Simulation summary

According to PBEsol, randomly placed B atoms on Al sites in NiAl (space group Pm-3m) (2.8 per 100 lattice sites, or 6% of the Al sites) (remark: many defects may have changed form on relaxing) has a typical B–B NN distance of 4.27 Å, a typical separation of B from its nearest Al neighbour of 2.73 Å, a typical separation of B from its nearest Ni neighbour of 2.11 Å, a typical Al–Al NN distance of 2.80 Å, a typical separation of Al from its nearest Ni neighbour of 2.44 Å and a typical Ni–Ni NN distance of 2.79 Å.